Computed values

| Crystal | Case | Method | Remark | εxx^∞ (x ⊥ c) | out-of-plane optical dielectric constant (parallel to c) |
|---|---|---|---|---|---|
| wurtzite AlN with 41.7% Sc on the cation sublattice | fully relaxed, single Al₂₈Sc₂₀N₄₈ SQS | DFT-PBEsol | the same calculation in r2SCAN+rVV10 missed its lab check | 5.60 | 5.96 |